With optB88-vdW//rev-vdW-DF2, we obtain for atomic I adsorbed on Si-terminated C54-TiSi2(111) precovered with 3.9 (Cp) per nm² (in-plane cell area 1.82 nm²) (remark: the same calculation in rev-vdW-DF2 missed its lab check on clean surfaces; the surface itself rearranges; the layer has a lower arrangement that the search missed) a chemisorption or physisorption energy (negative if bound) of -2.12 eV.
With r2SCAN+rVV10 on rev-vdW-DF2 geometries, we obtain for an ordered monolayer of the amine C4H11N (R-NH2 → RNH2*, R = butyl) on bare Pt(111) surface (remark: this kind of calculation missed its lab check) a packing density with the lowest energy per molecule among 3.75, 4.28 and 5 of 3.75 molecules/nm².
Calculations on the aqueous cleavage of the Zr-O bond of Zr(OH)3-OZr(OH)3 (a cluster model of ZrO2) by acid hydrolysis with H3O⁺ (6 further explicit waters, etchant at 1 mol/L, hydrolysis) with ωB97M-V/SMD//B3LYP-D4 (remark: this method missed its lab check; includes the metal's uptake of water; the metal may hold too few waters; forms with a further bridge, which can be much lower, were left out) yield an electronic energy of the reactant complex relative to the isolated reactants of -221.1 kJ/mol, an electronic energy of the transition state relative to the separated reactants (Zr-O forms and Zr-O breaks) of -159.5 kJ/mol and a relative electronic energy of the product complex (separated reactants set to zero) of -184.8 kJ/mol.
With r2SCAN+rVV10, we obtain for zinc blende Zn0.67Mg0.33O with Se on 4.17% of the anion sites (stress-free, one quasi-random Zn32Mg16O46Se2 cell) an effective coordination number of Zn of 3.8, an average first-shell bond length of Zn of 1.980 Å, an effective coordination number of Mg of 4.0, an average first-shell bond length of Mg of 1.969 Å, an effective coordination number of O of 4.0 and an average first-shell bond length of O of 1.973 Å.
Calculations on C interstitial near the nitrided SiO₂/4H-SiC interface on the polar faces (2.2 Å into the amorphous SiO2 from interface 2, the C face, (000-1), of 4H-SiC against nitrided SiO2, bonded to 1 O + 1 Si at charge +2, bonded to 1 O + 2 Si at charge -2) with hybrid DFT (HSE06) (remark: one site in one model; its rebonding leaves an atom further out short of a bond; the defect moves or rebonds away from this site) yield a net spin magnetic moment in charge state -1 of 1 μ_B, a minimum bond length at the C atom (C–O bond), charge state -1 of 1.363 Å, an IAO charge of the C atom, charge state -1 of -0.45 e and a maximum Hirshfeld spin moment on a single atom (C), charge state -1 of 0.53 μ_B.
Calculations on Ni substituting for Ti in rutile (TiO₂) (spin state with total moment 1 μB for defect charge -1 and 2 μB for defect charge -2) with DD-r2SCAN (remark: depends on the cell's size; the host also self-traps holes; such barriers missed their lab check, and real ones can be far lower) yield a classical h⁺ capture barrier (CCD curve crossing, q_initial = -2) of 0.01 eV and an activation barrier for capture of a hole at charge -2, Marcus model of 0.01 eV.
Calculations on the gas-phase ligand exchange SiH3N(CH3)2 + SiH(CH3)3 → SiH4 + Si(CH3)3(N(CH3)2) with PW6B95-D3(BJ)//ωB97X-D3(BJ) (remark: not checked against measurements) yield an enthalpy of activation at 298 K (singlet pathway, from separated reactants) of 108.6 kJ/mol.
With ωB97X-D3(BJ), we obtain for the product complex (PC) for Si(OCH₃)₂(OH)₂ + H₂O → Si(OCH₃)(OH)₃ + CH₃OH (protolysis, gas phase) (spin-zero state) a r_H–O (bond formed during the reaction) of 0.97 Å and a Mayer bond order (MBO) of the H–O bond created during the reaction of 0.95.